{"compound": "reduced-density amorphous InGaZnO₄ (ρ = 5.53 g cm⁻³)", "system": "In atom (bonded to 6 O; 2.81 Å from the defect) at interstitial H (charge +1; as a hydroxyl; nearest metals Zn at 2.5 Å, Zn at 2.5 Å, In at 2.8 Å, Zn at 3.4 Å and In at 3.5 Å)", "method": "LAK on r2SCAN geometries", "remark": "such values missed their lab check, which had only other elements; a learned potential made the glass; the sign means little, as η is near 1", "¹¹⁵In nuclear quadrupole coupling constant (C_Q) [MHz]": -238}